Computed values

We ran DFT-LDA on Nb3WO8 in Cmmm (-1% biaxial strain in the (010) plane) and found that its density of states within about 0.4 eV of the Fermi energy is 0.449 states/eV per atom.